Task: estimate the r2SCAN+D4 result for monoclinic C12H6N2O2S (P21/c) (external pressure of 2 GPa).
Answer: mean electron mass 4.09 m_e

Task: estimate the PET-OMat-S (machine-learned potential) result for monoclinic Sn2Si4GeC (Pm) (+3.38% shear, axes [001] and [010]).
Answer: energy relative to the unstrained cell 3.017 meV/atom and shear stress 1.374 GPa

Q: What does HSE06+D3(BJ) give for orthorhombic Se (C2221) (-1% strain applied along the [010] axis)?
A: The mean electron mass is 0.73 m_e.

Task: estimate the AM05 result for trigonal Rb2ReF6 (P-3m1) (cell parameters taken from K2ReF6).
Answer: largest spin moment on one atom 2.281 μB

Q: What does DFT-PBEsol give for tetragonal Sc5PdAl4 (P4/mmm)?
A: The density is 3.942 g/cm³, the mean distance to the nearest neighbour is 2.877 Å, the lattice constant a is 3.355 Å, the lattice constant c is 16.43 Å and the mean distance from the Al site to its first shell of neighbours is 3.017 Å.

Task: estimate the SCAN result for cubic AgMnF3 (Pm-3m).
Answer: net moment 1.0 μB/atom

Task: estimate the r2SCAN+rVV10 result for cubic Ir7Sn (Fm-3m).
Answer: calculated band gap 0.0 eV

Task: estimate the DSH result for monoclinic ordered Mg0.5Hg0.5Se (C2/c).
Answer: calculated band gap 2.2 eV

Task: estimate the MACE-MPA-0+D3(BJ) (machine-learned potential) result for Bi4STe5 (Cm) (+2.25% shear strain between [010] and [001]).
Answer: energy relative to the unstrained cell 1.099 meV/atom and shear stress 0.479 GPa

Q: What does DFT-PBEsol give for tetragonal Pd5PbAs (P4/mmm)?
A: The density of states within about 0.2 eV of the Fermi level is 0.449 states/eV per atom.

Q: What does DFT-PBEsol give for tetragonal Ru4Au5 (I4/mmm) (remark: without LO-TO splitting)?
A: The top optical phonon is 281 cm-1.

Task: estimate the DFT-r2SCAN result for Cr3W2 (C2/m).
Answer: volume 13 Å³/atom

Q: What does DFT-PBEsol give for orthorhombic Co2Rh2NiAg (Amm2)?
A: The volume is 13 Å³/atom.

Task: estimate the DFT-r2SCAN result for rhombohedral Ti3VC2N2 (R-3m).
Answer: volume 10 Å³/atom

Task: estimate the PBE0@PBE result for GeBi2Sb2Te7 (P3m1).
Answer: calculated smallest direct gap 1.176 eV

Task: estimate the AM05 result for tetragonal Li5HCl4 (I4/mmm) (-1% strain applied along the [110] axis).
Answer: energy relative to the unstrained cell 0.276 meV/atom and uniaxial stress, positive in tension -0.577 GPa

Task: estimate the DFT-HSE06 result for Ca2GeO4 (I4/mmm) (at 16 GPa).
Answer: bulk modulus 224 GPa

Task: estimate the DFT-r2SCAN result for hexagonal ScNi3Ga2 (P63/mmc) (-1% strain applied along the [0001] axis).
Answer: lattice constant a 4.057 Å, lattice constant c 11.22 Å, density 7.486 g/cm³, mean distance to the nearest neighbour 2.467 Å, shortest distance from Sc to its first shell of neighbours 2.705 Å and longest distance from Sc to its first shell of neighbours 2.972 Å

Q: What does DFT-HSE06 give for monoclinic YbYO4 (Cm) (remark: 4f levels left out)?
A: The calculated band gap is 5.9 eV.

Task: estimate the WC result for trigonal Ti9In2GaN3 (P-3m1) (remark: doubtful: it includes the strain energy of another functional's geometry).
Answer: energy of formation -1.0 eV/atom

Task: estimate the PET-OMAD-S (machine-learned potential) result for monoclinic Mg3Pb3Cu4In4 (C2/m) (C2/m ordering, 100% unlike pairs).
Answer: volume 21 Å³/atom

Task: estimate the DFT-r2SCAN result for tetragonal MnCo2InN (P4/mmm) (+0.8% strain applied along the [001] axis) (remark: doubtful).
Answer: volume 12 Å³/atom

Q: What does r2SCAN+SOC give for orthorhombic Sc2PSe (Pmmn) (under biaxial strain of +0.75% in the (001) plane)?
A: The calculated band gap is 0.0 eV.

Task: estimate the DFT-HSE06 result for MoWIr4In2 (P4/mmm).
Answer: calculated band gap 0.0 eV